Crystal, Space group, Case, Theory, Remark, Spin polarisation near the Fermi level [%]
Ni13Au3, Amm2, "Au-site Pt (next to 2 Au and 10 Ni), sublattice concentration 1/6", TM, "doubtful: the average over energy may be far from the value at the Fermi level itself, and can even change the other way", -68.76